Simulation summary

## trigonal SnTe2 (space group P-3m1), (0001) facet, t_film = 11.3 Å
HSE06 results
N(E) within ~0.2 eV of EF: 0.207 states/eV per atom

## orthorhombic Ti2VO6 (space group Pnnm), (010) facet, t_film = 9.9 Å
PBEsol results
N(E) within ~0.2 eV of EF: 0.391 states/eV per atom
near-EF spin polarization: 93.86 %
maximum site-projected spin moment: 0.906 μ_B

## NbMo, thin film exposing the (110) face, about 9 Å thick, with tungsten in place of the outermost niobium
PBEsol results
remark: doubtful
N(E) within ~0.2 eV of EF: 0.669 states/eV per atom

## monoclinic FePdSb4 (space group P2_1/c), (010) facet, t_film = 9.5 Å
WC results
remark: doubtful: the cells may differ in a second way, such as a distortion that only some of them made, so their differences needn't come from the stated change
N(E) within ~0.2 eV of EF: 0.638 states/eV per atom

## Hf2Ti3CN4 (space group I4mm), (110) surface, 6.5 Å film
PBEsol results
N(E) within ~0.2 eV of EF: 0.345 states/eV per atom

## monoclinic CoFe2Se4 (space group C2/m), (010) facet, t_film = 3.5 Å
PBEsol results
remark: doubtful
N(E) within ~0.2 eV of EF: 0.598 states/eV per atom
near-EF spin polarization: 20.27 %
maximum site-projected spin moment: 1.684 μ_B

## tetragonal MgCe2Cu2 (space group P4/mbm)
r²SCAN results
N(E) within ~0.2 eV of EF: 1.226 states/eV per atom
near-EF spin polarization: 32.87 %
maximum site-projected spin moment: 0.954 μ_B

## TiRhAs, thin film exposing the (110) face, thickness t ≈ 8 Å (ordered-cell indices), Bi substitution at the outermost As sites
LDA results
N(E) within ~0.2 eV of EF: 0.514 states/eV per atom

## rhombohedral Zr3NbSe8 (space group R-3m), 2D form, 1 ML
TM results
N(E) within ~0.2 eV of EF: 0.395 states/eV per atom

## monoclinic TiV4Cr (space group C2/m)
r2SCAN+rVV10 results
N(E) within ~0.2 eV of EF: 1.477 states/eV per atom

## PdCuGa, (100) film, about 8 Å thick, with Pt for the outermost Cu
PBEsol results
remark: doubtful
N(E) within ~0.2 eV of EF: 0.395 states/eV per atom

## orthorhombic SrCuSn2 (space group Cmcm)
HSE06 results
N(E) within ~0.2 eV of EF: 0.264 states/eV per atom

## hexagonal Ni3GaTe2 (space group P6_3/mmc), 2D form, 2 monolayers
HSE06+D3(BJ) results
N(E) within ~0.2 eV of EF: 0.409 states/eV per atom

## GdScGe (space group I4/mmm)
HSE12s results
N(E) within ~0.2 eV of EF: 0.300 states/eV per atom
near-EF spin polarization: 57.60 %
maximum site-projected spin moment: 7.415 μ_B

## cubic GdAu2In (space group Fm-3m), (110) facet, t_film = 4.9 Å
PBEsol results
N(E) within ~0.2 eV of EF: 0.727 states/eV per atom
maximum site-projected spin moment: 6.917 μ_B

## tetragonal Ca9In4 (space group I4/m), (101) facet, t_film = 14.7 Å
LDA results
N(E) within ~0.2 eV of EF: 0.784 states/eV per atom

## orthorhombic La3SnSb2 (space group Immm)
r2SCAN+SOC results
N(E) within ~0.2 eV of EF: 0.546 states/eV per atom

## hexagonal Hf6ZnSn2 (space group P-62m)
PBEsol results
N(E) within ~0.2 eV of EF: 0.792 states/eV per atom
shear modulus (VRH average): 65.45 GPa
Young's modulus (Voigt–Reuss–Hill average): 167.1 GPa
second-order elastic constant C11: 216.8 GPa
second-order elastic constant C12: 81.56 GPa
second-order elastic constant C13: 94.49 GPa

## trigonal Sc3RuPt2 (space group P-3m1), (10-10) facet, t_film = 3.9 Å
r²SCAN results
N(E) within ~0.2 eV of EF: 0.581 states/eV per atom

## WC-type HfS (space group P-6m2), (11-20) surface, 6.7 Å film
WC results
N(E) within ~0.2 eV of EF: 0.779 states/eV per atom

## orthorhombic CaMg5Cu2 (space group Immm), (010) facet, t_film = 12.3 Å
PBEsol results
remark: doubtful
N(E) within ~0.2 eV of EF: 0.594 states/eV per atom

## Li8Pb3 (space group C2/m), (110) surface, 4.0 Å film
HSE06 results
N(E) within ~0.2 eV of EF: 0.158 states/eV per atom

## monoclinic Ca2Pd6Ga (space group C2/m)
MS-PBEl results
N(E) within ~0.2 eV of EF: 0.394 states/eV per atom

## monoclinic V9Ir (space group C2/m)
HLE17 results
N(E) within ~0.2 eV of EF: 1.242 states/eV per atom

## Ru5RhPt2 (space group P3m1)
MS0 results
N(E) within ~0.2 eV of EF: 0.976 states/eV per atom

## rutile VO2 (space group P42/mnm), (110) surface, 9.6 Å film
HSE06 results
N(E) within ~0.2 eV of EF: 0.084 states/eV per atom
near-EF spin polarization: 100 %
maximum site-projected spin moment: 1.433 μ_B

## HfAgZn, thin film exposing the (11-20) face, about 9 Å thick, with magnesium in place of the outermost silver
BEEF-vdW results
N(E) within ~0.2 eV of EF: 0.700 states/eV per atom

## InNiO3 (space group Pnma), (001) surface, 10.2 Å film
BEEF-vdW results
N(E) within ~0.2 eV of EF: 0.246 states/eV per atom
near-EF spin polarization: 41.66 %
maximum site-projected spin moment: 0.757 μ_B

## tetragonal BaIrRhB2 (space group I-4m2), (100) facet, t_film = 3.9 Å
HSE06 results
remark: doubtful
N(E) within ~0.2 eV of EF: 0.467 states/eV per atom

## Ca2PtAs2, thin film exposing the (001) face, thickness t ≈ 10 Å (ordered-cell indices), P substitution at the outermost As sites
PBEsol results
N(E) within ~0.2 eV of EF: 0.583 states/eV per atom

## PdGaO2 (space group R-3m)
r²SCAN results
N(E) within ~0.2 eV of EF: 0.111 states/eV per atom

## BaPd2Al5 (space group Immm), (010) surface, 7.3 Å film
PBEsol results
N(E) within ~0.2 eV of EF: 0.607 states/eV per atom